Calculated properties

- Magnéli phase Ti6O11, point defect Bi(Ti) (site 5 of 6), 1 in every 12 substituted: DFT-r2SCAN lattice constant a 5.576 Å, lattice constant b 7.179 Å, lattice constant c 9.943 Å, mean distance from the doped site to its 6 nearest neighbours 2.294 Å, change in volume per atom 4.242 %